DFT results

Task: estimate the PBEsol result for Ba2MgRhO6 (Fm-3m, #225) (remark: not the ground state).
Answer: density of states within about 0.2 eV of the Fermi energy 0.489 states/eV per atom, spin polarisation of the electronic states near the Fermi level 35.77 % and largest atomic spin magnetic moment 1.107 Bohr magnetons

Task: estimate the PBEsol result for Al2In2NPAs2 (Amm2, #38).
Answer: formation energy -0.27 eV/atom

Task: estimate the PET-OMat-S (machine-learned potential) result for Au2CuGe4 (R-3m, #166).
Answer: bulk modulus B 89 GPa

Q: What does SG4 give for YScTe (P4/nmm, #129) (remark: without LO-TO splitting)?
A: The ω_max(Γ) is 275 cm⁻¹.

Task: estimate the r2SCAN result for Sn7SSe5Te (R3m, #160).
Answer: V/N 28.1 Å3/atom

Q: What does LDA give for NbCrN (P4/nmm) (-0.8% biaxial strain in the (100) plane)?
A: The density of states within about 0.2 eV of the Fermi energy is 0.379 states/eV per atom.

Q: What does PET-OMat-S (machine-learned potential) give for ScTi2VO6 (R3) (R3 order with 88% unlike pairs)?
A: The Hill shear modulus is 70.08 GPa, the aggregate Young's modulus Y (VRH) is 185.7 GPa, the C11 is 274.8 GPa, the C12 is 147.7 GPa, the C13 is 126.4 GPa and the C33 is 243.6 GPa.

Q: What does r2SCAN give for Ti3MoIn2 (Cmmm, #65)?
A: The formation energy is -0.26 eV/atom.

Q: What does PET-OMAD-S (machine-learned potential) give for Be2Sn2P3Sb (C2, #5)?
A: The Hill shear modulus is 38.51 GPa, the aggregate Young's modulus Y (VRH) is 97.22 GPa, the ν_H is 0.262, the longitudinal sound speed in the polycrystalline material is 5.098 km/s, the aggregate shear-wave velocity V_S is 2.894 km/s and the θ_D from elastic constants is 346.0 K.

Task: estimate the Stillinger-Weber (force field) result for CdHg2ZnS4 (P1, #1).
Answer: Hill shear modulus 27.22 GPa, aggregate Young's modulus Y (VRH) 71.99 GPa, highest Γ-point phonon frequency of the simulation cell 427.8 cm⁻¹, energy relative to the ordered I-42m structure 2.716 meV atom⁻¹, ν_H 0.322 and longitudinal sound speed in the polycrystalline material 4.090 km/s

Q: What does r2SCAN give for CaZnBiSb (I4/mmm, #139) (+0.5% biaxial strain in the (100) plane)?
A: The lattice parameter c is 22.11 Å, the density is 6.676 g cm⁻³, the ⟨d_NN⟩ is 3.012 Å, the minimum distance from Sb to its nearest neighbors is 2.775 Å, the largest Sb–ligand distance in the first coordination shell is 2.788 Å and the lattice strain perpendicular to the (100) planes is -0.314 %.

Q: What does WC give for MgCd2Sc6In3 (C2/m, #12) (remark: doubtful: it includes the strain energy of another functional's geometry)?
A: The formation energy is -0.40 eV/atom.

Task: estimate the r2SCAN result for KBe2BO3H2 (R32, #155).
Answer: calculated electronic band gap 5.26 eV

Q: What does HSE06 give for Ga2In2Te5Se (P1, #1)?
A: The formation energy is -0.46 eV/atom.

Q: What does HSE06+D3 give for CClN (I4mm)?
A: The calculated electronic band gap is 7.12 eV.

Q: What does MACE-MPA-0 (machine-learned potential) give for Ge7S2Se2Te3 (R-3m, #166)?
A: The C44 is 48.56 GPa, the ν_H is 0.277, the longitudinal sound speed in the polycrystalline material is 4.212 km/s, the aggregate shear-wave velocity V_S is 2.339 km/s and the θ_D from elastic constants is 270.0 K.